Calculations on monoclinic ScPb₂BiO₆ [P2₁/c] with MACE-MPA-0 (machine-learned potential) yield a compression modulus of 120 GPa.

With PBEsol, we obtain for AgIn2AsSe2 [I-4m2] a compression modulus of 54 GPa.

Calculations on CaZrO3 [R3c] with MACE-MPA-0+D3(BJ) (machine-learned potential) yield a compression modulus of 143 GPa. Experimentally, CaZrO3 (Pnma) has a bulk modulus of 154 GPa.

With SevenNet-0 (machine-learned potential), we obtain for tetragonal SrMg₂Rh₂ [I4/mmm] a compression modulus of 82 GPa.

Calculations on Ag2Cu7 [R-3] with PET-OMat-S (machine-learned potential) yield a compression modulus of 125 GPa.

With PET-OMat-S (machine-learned potential), we obtain for tetragonal TiMnSb [P4/nmm] a compression modulus of 103 GPa.

Calculations on rhombohedral ordered Cd₀.₈Zn₀.₂Se [R3m] with Stillinger-Weber (force field) yield a compression modulus of 56 GPa.

Calculations on monoclinic Sc₂In₂GaN₅ [C2/m] with SevenNet-l3i5 (machine-learned potential) yield a compression modulus of 185 GPa.